Computed values

r²SCAN run on AgF6Hf (space group I4/mmm) finished: computed band-gap energy = 0.00 eV
PBEsol+SOC run on nickel carbodiimide (space group Cmcm) finished: maximum atom-resolved spin moment = 0.992 μB, maximum on-site orbital magnetic moment (absolute value) = 0.081 μB
r2SCAN+rVV10 run on Si2Ti2Zr (space group P4/mbm) finished: N(E) within ~0.2 eV of EF = 0.742 states/eV per atom
r²SCAN run on Ba2Cd2Cu2Te5 (space group C2/m) finished: computed band-gap energy = 1.06 eV
r2SCAN+D3(BJ) run on C8H6I4 (space group P-1), at 3 GPa finished: minimum optical phonon frequency ω_min at the Γ point (imaginary modes negative) = 34.04 cm⁻¹
PBEsol+D3 run on sulfur (space group C2/c), at 8 GPa finished: computed direct gap Eg,dir = 1.744 eV
GGA-PBEsol run on Al3LaMg4 (space group P4/mmm), on the lattice of Mg4LaGa3 finished: bulk elastic modulus = 64 GPa
LDA run on CoNbRh2 (space group P4/mmm) (remark: doubtful: it includes the strain energy of another functional's geometry) finished: heat of formation = -0.43 eV/atom